Simulation summary

MnZnF4 (space group P21/c, #14) / MACE-MPA-0 (machine-learned potential) (remark: not the ground state) / shear modulus (Hill average): 31.42 GPa / Young's modulus (Hill average): 84.34 GPa / Poisson's ratio (Hill average): 0.342 / longitudinal speed of sound in a polycrystal: 5.642 km/s / transverse speed of sound in a polycrystal: 2.763 km/s / elastic Debye temperature: 390.9 K